Calculated properties

Cl on O's site next to a vacancy of Al in alpha-Al2O3 (space group R-3c) (charge -1, spin 1/2, about C1 symmetry, nucleus: Al with 6 O at 1.82 to 1.99 Å, 1.93 Å from the atom with the most spin) was studied in DD-PBE0 on HSE06 geometries (remark: the isotropic part lacks core polarization), where its isotropic ²⁷Al hyperfine coupling a equals -22.9 MHz and its axial ²⁷Al hyperfine coupling b (A∥ = a + 2b) equals 1.16 MHz.